r2SCAN+U predicts that BiFeSbO6 (P312) has a mean Bader atomic volume of bismuth of 16.1 Å^3, a mean Bader atomic volume of iron of 7.3 Å^3, a mean Bader atomic volume of antimony of 9.0 Å^3 and a mean Bader atomic volume of oxygen of 13.4 Å^3.
r²SCAN predicts that ScMg2Pd2 (C2/m) has a mean Bader atomic volume of scandium of 11.8 Å^3, a mean Bader atomic volume of magnesium of 6.6 Å^3 and a mean Bader atomic volume of palladium of 31.4 Å^3.